Calculated properties

| Formula | Symmetry | System | Theory | Remark | Work function φ [eV] |
|---|---|---|---|---|---|
| C54 Ge2Ti | Fddd | (110) surface, 8.6 Å slab | DFT (PBEsol) | - | 4.03 |
| AlCe2Ru2 | - | (010)-oriented film, ca. 10 Å thick, outermost cerium exchanged for lutetium | DFT (r2SCAN) | doubtful: the cells may differ in a second way, such as a distortion that only some of them made, so their differences needn't come from the stated change | 3.09 |
| MgPt2Al | P4/mmm | (110) surface, 8.2 Å film | optB88-vdW | - | 4.36 |
| CeRuSn | C2/m | (010) surface, 7.1 Å film | DFT (PBEsol) | - | 3.72 |
| monoclinic AsRh2Sb | P2_1/c | (001) surface, 8.7 Å slab | hybrid DFT (HSE06) | - | 4.75 |
| hexagonal AuBaSn | P-6m2 | (11-20) surface, 4.9 Å slab | hybrid DFT (HSE06) | doubtful | 3.38 |
| ZrZn3 | P63/mmc | (0001) surface, 10.8 Å film | DFT-LDA | - | 4.11 |
| tetragonal AlInPd2 | P4/mmm | (110) surface, 13.0 Å slab | MVS | doubtful | 4.62 |
| monoclinic AgCaSr | C2/m | (001) surface, 14.5 Å slab | hybrid DFT (HSE06) | - | 2.69 |
| cubic AlOs | Pm-3m | (110) surface, 10.6 Å slab | DFT (r2SCAN) | - | 4.94 |
| tetragonal Ga5HfMg2 | I4/mmm | (100) surface, 8.0 Å slab | HISS | - | 4.20 |
| hexagonal In3RuY2 | P6_3/mmc | (10-10) surface, 15.0 Å slab | DFT-LDA | - | 3.59 |